Simulation summary

DFT (r2SCAN) predicts that Co1 Fe1 O6 Pt2 (Cmmm, No. 65) has a near-E_F spin polarization of -94.81 % and a maximum spin magnetic moment on a single atom of 3.871 Bohr magnetons.